{"compound": "Nb5Pd4Au(101) surface", "space_group": "No. 123", "system": "11.1 Å thick layer", "method": "DFT (LDA)", "calculated electronic band gap [eV]": 0.00}